Simulation summary

ZnLi$_{6}$S$_{4}$ in P6$_{3}$mc by DFT-PBEsol → Debye temperature from elastic constants 328.3 K
ordered Ge$_{0.125}$Si$_{0.875}$ in I-42m, in the unit cell of SnSi$_{7}$ by DFT-PBE → Debye temperature from elastic constants 557.1 K
FeCo in P-6m2 by DFT (LDA) → Debye temperature from elastic constants 640.3 K
NbHfC$_{2}$ in P4/mmm, in the unit cell of TaNbC$_{2}$ by DFT-PBE → Debye temperature from elastic constants 678.0 K
half-Heusler PtMnSb by DFT-r2SCAN → Debye temperature from elastic constants 232.2 K
GaIn$_{2}$P$_{3}$ in P3m1 by DFT-PBEsol → Debye temperature from elastic constants 325.8 K
In$_{7}$P$_{5}$As$_{2}$ in C2, ordered, space group C2, 48% unlike pairs by GFN1-xTB (tight binding) → Debye temperature from elastic constants 231.5 K
ordered AlP$_{0.8}$Sb$_{0.1}$As$_{0.1}$ in Pm by PET-MAD-S 1.6+D3(BJ) (machine-learned potential) → Debye temperature from elastic constants 472.1 K
wolframite-type NbScO$_{4}$ by DFT-r2SCAN → Debye temperature from elastic constants 559.9 K
diaspore (HAlO$_{2}$) by DFT-PBE → Debye temperature from elastic constants 967.8 K
LiNbO3-type MgSiO$_{3}$ by DFT-PBEsol → Debye temperature from elastic constants 990.9 K; vs experimental value: MgSiO3 (enstatite, Pbca): Debye temperature = 731 K (298 K, from elastic constants, from room-temperature elastic moduli)
Al$_{2}$CuNi in P4/mmm by DFT-r2SCAN → Debye temperature from elastic constants 513.2 K